First-principles data

Calculations on MoPt (Amm2) with AM05 yield a density of states within about 0.2 eV of the Fermi level of 0.709 states/eV per atom.
With r²SCAN, we obtain for MgZnSn (P63mc) a density of states within about 0.2 eV of the Fermi level of 0.218 states/eV per atom, a Drude plasma energy (mean over directions) of 4.203 eV, a Drude plasma energy (in the basal plane) of 4.222 eV, a Drude plasma energy (along c) of 4.164 eV, a resistivity times mean free path, ρλ (mean over directions) of 22.05 10⁻¹⁶ Ω m² and a resistivity times mean free path, ρλ (in the basal plane) of 21.54 10⁻¹⁶ Ω m².